Compound; Case; Functional; Remark; Mean E_seg per solute from the lowest-energy site in bulk Cu, negative if bound [eV]
O at the asymmetric 52.2° grain boundary (3 -4 0)/(2 -11 10) (Σ75) in fcc Cu; lowest arrangement found, 4.17 solute atoms per nm²; DFT-r2SCAN; "not checked against measurements; the solute changed the boundary's structure"; -1.32